Calculated properties

When a pair made of an interstitial H atom and a Si vacancy defect ($\mathrm{H_{i}}$–$\mathrm{Vac_{Si}}$) in beta-Si$_3$N$_4$ [P6$_3$/m] (total magnetization (μB): 0 for q = -1, 1 for q = -2, metastable minimum for q = -1) is calculated with DD-r2SCAN (remark: a lower electronic state was found; one charge is never the lowest (negative U)), the generalised configuration coordinate offset ΔQ between the -1 and -2 charge states is 0.76 amu^½ Å and the maximum displacement of any atom between the q = -1 and q = -2 geometries is 0.09 angstrom. When the step Si$_3$H$_8$* + I* → SiH$_3$SiH$_2$SiH$_2$* + HI* on Si-terminated TaSi$_2$(10$\bar{1}$2) at a pre-existing I coverage of 6.5 per nm² (1.53 nm² of surface per periodic cell) is calculated with rev-vdW-DF2 (remark: not checked against measurements; the surface itself rearranges; an adsorbed state may be short-lived; it may split as it lands; the search may have missed a lower arrangement of the layer), the ΔE$_{rxn}$ (species adsorbed separately) is 0.88 eV. When an interstitial Ar atom ($\mathrm{Ar_{i}}$) in TaC [Fm$\bar{3}$m] (Ar displaces one C atom and takes its lattice site, in equilibrium with Ar at 1 bar, neglecting compound formation) is calculated with r2SCAN+rVV10 on rescaled r2SCAN geometries (remark: not checked against measurements; the small cell strains the interstitial, raising its energy), the common logarithm of the equilibrium Ar-to-host atom ratio in solid solution at 100 °C is -197.1, the common logarithm of the equilibrium Ar-to-host atom ratio in solid solution at 400 °C is -111.9 and the common logarithm of the equilibrium Ar-to-host atom ratio in solid solution at 800 °C is -72.4. When an O atom (bonded to 3 In and 1 Ga at 1.86 to 2.34 Å) in a-In-Ga-O (cation ratio In:Ga = 1:2) (non-defective cell, melt-quench realization 7) is calculated with r2SCAN with semicore states (remark: such values missed their lab check; a learned potential made the glass), the ¹⁷O quadrupole coupling C_Q (eQV_zz/h) is -2.43 MHz. When the band of the bend of CH bonded to two C and three Mo (mixed with the C-C stretch of C bonded to three C and Mo; the 4th highest in wavenumber of 4 such; one mode per cell) at the reacting site after the step Pt(MeCp)Me3 → Pt(MeCp)Me2* + Me* on bare Mo(110) (1.1 nm² cell) is calculated with r2SCAN+rVV10 (remark: other bonds also changed, which the equation doesn't show; the product may have lower forms), the band composition (share of the assigned motion) is 39 %. We ran DFT (r2SCAN) on P-4m2 InAlP$_2$ with 3.4×10²⁰ Zn atoms/cm³ occupying 3.12% of the In positions (ordered alloy, neutral dopants in a periodic supercell, undoped r2SCAN lattice parameters, without SOC) (remark: the same calculation in HSE06 missed its lab check) and found that its theoretical ΔE$_g$ on doping (host-like band edges) is -0.013 eV. When gaseous ZrCl3(NEtMe) (name: trichloro(ethylmethylamido)zirconium) is calculated with G0W0@ωB97X-D3(BJ)//ωB97X-D3(BJ) (remark: not checked against measurements), the vertical ionization energy from occupied level 19 (counted from the HOMO, degenerate levels as one) is 24.6 eV, the vertical ionization energy from occupied level 20 (counted from the HOMO, degenerate levels as one) is 28.0 eV and the vertical ionization energy from occupied level 21 (counted from the HOMO, degenerate levels as one) is 38.0 eV. We ran PBEsol ΔSCF on r2SCAN geometries on a pair made of Si at the As position and S at the As position ($\mathrm{Si_{As}}$–$\mathrm{S_{As}}$) in ZB GaAs (charge 0, atom: Si with 4 Ga at 2.37 to 2.39 Å, part of the defect) (remark: such values missed their lab check; one k-point can split like atoms by about 0.3 eV; the frozen core may make Si's shifts 10 to 20% too large; less sure, as charge may have moved towards the hole) and found that its Si 2p XPS chemical shift vs. Si on the Ga site (q = +1) is -2.41 eV. When O-deficient site (V_O) with added H close to the a-Hf$_{0.5}$Zr$_{0.5}$O$_2$/a-SiO$_2$ interface (0.3 Å from interface 1 on the amorphous Hf$_{0.5}$Zr$_{0.5}$O$_2$ side) is calculated with DFT (r2SCAN) (remark: one site in one model; a metastable level in HSE06; the passivant doesn't stay bonded at the defect; includes a wider rearrangement of the stack; the same calculation in HSE06 missed its lab check), the defect level (+3/+2) above E$_V$ of a-Hf$_{0.5}$Zr$_{0.5}$O$_2$ is 4.12 eV. When interstitial C ($\mathrm{C_{i}}$) diffusion in Pd$_2$Si [P$\bar{6}$2m] (along the [001] axis of most rapid transport, exposed to CH$_4$ and H$_2$ at 1 bar each, treated as a dilute solid solution with no compound precipitation) is calculated with RPBE + harmonic transition-state theory on rescaled r2SCAN geometries and vibrations (remark: not checked against measurements; one saddle of the network is mostly a move of host atoms, with an assumed prefactor; one hop wasn't confirmed by a DFT saddle, so a barrier may be higher), the log₁₀ of the permeability Φ (atoms m⁻¹ s⁻¹) at 100 °C is -35.4, the log₁₀ of the permeability Φ (atoms m⁻¹ s⁻¹) at 400 °C is -7.5 and the log₁₀ of the permeability Φ (atoms m⁻¹ s⁻¹) at 800 °C is 5.7. When the reaction of Ir(acac)2* with H* to form Ir(acac)* and Hacac* on the Ir(100) surface (Hacac: acetylacetone (enol), acac: acetylacetonate) is calculated with rev-vdW-DF2 (remark: this method puts whole depositions too far uphill), the ΔE$_{rxn}$ (species adsorbed separately) is -0.25 eV. We ran DFT (r2SCAN) on hydrogen interstitial defect in amorphous In-Al-Zn oxide of metal composition In:Al:Zn = 3:1:2 (average for O sites with 4 In nearest neighbors) (remark: a learned potential made the glass; not checked against measurements) and found that its energy relative to the mean O site, charge state +1 is -0.02 eV. When antipolar orthorhombic (Pbca) Hf0.5Zr0.5O2 with La on 3.12% of the cation sites, Gd on 3.12% of the cation sites and compensating vacancies on 1.56% of the O sites (stress-free, one quasi-random Hf15Zr15LaGdO63 cell) is calculated with DFT (r2SCAN) (remark: not checked against measurements), the shortest pseudocubic lattice parameter is 5.047 angstrom, the intermediate pseudocubic lattice parameter is 5.117 angstrom and the longest pseudocubic lattice parameter is 5.274 angstrom. We ran rev-vdW-DF2 on the band of the rock of CH3 bonded to N (mixed with the N-C stretch of CH2 bonded to N and Ru; the higher in wavenumber of 2 such; one mode per cell) at the reacting site after the step NMe2* → MeN=CH2* + H* (earlier: NMe2 is adsorbed alone) on uncovered (0001) face of ruthenium (cell covering 1.0 square nanometres) (remark: not checked against measurements; the product may have lower forms) and found that its IR intensity per cell with the field normal to the surface is 0.0 km/mol. When a Ga dangling bond (backed by three N) near the interface of SiO2 on the polar faces of GaN (0.7 Å into the GaN from interface 1, the Ga face, (0001), of GaN against SiO2, total charge 0, reaction: Ga-Cl + H2O → Ga-OH + HCl) is calculated with HISS (remark: one path at one site in one model; not checked against measurements), the ΔE‡ (forward) is 2.02 eV, the E$_{TS}$ − E$_{FS}$ is 0.33 eV and the energy of reaction (final minus initial state) is 1.69 eV. We ran DD-PBE0 on r2SCAN geometries on an extra Ag atom in porous organosilicate glass (SiCOH) with two methyl groups to three Si (total charge +1, sample mean over the set of cells) (remark: not checked against measurements; the glass is a bond-switching model; a lower path may be missing) and found that its ΔE‡ for 10 Å migration from the lowest-energy site is 0.56 eV.